Computed values

According to r2SCAN+rVV10, the (211) face of Tc3Sb3As4 (No. 229) has a γ_surf of 1.0 J m⁻².
At the r²SCAN level, the (2-1-12) face of Zr5U4C9 (No. 162) shows a γ_surf of 2.0 J m⁻².
At the r²SCAN level, the (11-20) face of NiCoMnTiSb2 (No. 160) shows a γ_surf of 1.5 J m⁻².
According to r²SCAN, the (011) face of Ta6Bi6SrBa2O27 (No. 71) has a γ_surf of 1.0 J m⁻².
At the r²SCAN level, the (310) face of NiV3 (No. 223) shows a γ_surf of 2.9 J m⁻².
According to r²SCAN, the (10-11) surface of MgHfS2 (P63/mmc) (remark: may be polar) has a γ_surf of 1.0 J m⁻².
According to r²SCAN, the (100) surface of BeGe20Si10N40 (Pm) (remark: may be polar) has a γ_surf of 1.9 J m⁻².
At the r²SCAN level, the (210) face of IrFeTa6 (No. 200) shows a γ_surf of 3.0 J m⁻².
At the r2SCAN+rVV10 level, the (10-2) face of VCuTl2Se4 (No. 13) shows a γ_surf of 0.2 J m⁻².
At the r²SCAN level, the (131) face of NiW3B3 (No. 63) (spin-paired calculation) shows a γ_surf of 3.3 J m⁻².
At the r²SCAN level, the (10-13) face of Mo3Zn2O8 (No. 186) (remark: may be polar) shows a γ_surf of 1.3 J m⁻².
According to r²SCAN, the (111) face of AlLi3Sb2 (No. 122) has a γ_surf of 0.5 J m⁻².
At the r²SCAN level, the (100) face of MoTaSe2S2 (No. 13) shows a γ_surf of 0.0 J m⁻².
At the r2SCAN+rVV10 level, the (10-14) surface of Ba3MgCdSb2Te2 (R3m) shows a γ_surf of 0.6 J m⁻².
According to r2SCAN+rVV10, the (110) face of Bi4Pb3Pd3 (No. 220) has a γ_surf of 0.6 J m⁻².
At the r²SCAN level, the (10-1) face of Ti4Sr4Ge5O22 (No. 14) shows a γ_surf of 1.1 J m⁻².
According to r2SCAN+rVV10, the (10-13) face of CoSn-type TlPt has a γ_surf of 1.0 J m⁻².
According to r²SCAN, the (100) face of ordered Sn0.025Ge0.625Si0.35 (No. 81) has a γ_surf of 1.2 J m⁻².
At the r2SCAN+rVV10 level, the (101) face of Sn7TcMg8Sb16 (No. 81) shows a γ_surf of 0.6 J m⁻².
At the r2SCAN+rVV10 level, the (100) face of NaSn2O6H3 (No. 8) shows a γ_surf of 1.0 J m⁻².
According to r²SCAN, the (20-3) face of Ir6Rh3Ni2W5 (No. 6) (spin-paired calculation) has a γ_surf of 3.0 J m⁻².
At the r2SCAN+rVV10 level, the (201) face of InCuTe2 (No. 19) (remark: may be polar) shows a γ_surf of 0.4 J m⁻².
At the r2SCAN+rVV10 level, the (001) face of ordered IrTe1.5Se1.5 (No. 43) (remark: may be polar) shows a γ_surf of 0.8 J m⁻².
At the r2SCAN+U+rVV10 level, the (10-10) face of Ga3CuO5 (No. 187) (remark: may be polar) shows a γ_surf of 1.5 J m⁻².